Task: estimate the PBE result for the (10-10) surface of wurtzite GaN (P63mc) (8.4 Å film).
Answer: IP 5.65 eV
In the lab, GaN (P63mc) shows an ionisation energy of 7.5 eV (p-type; sum of electron affinity and band gap).